First-principles data

At the PBE+D2 level, monoclinic Ti2Cl3I2Br in Pm shows a net magnetic moment of 0.00 μB/atom.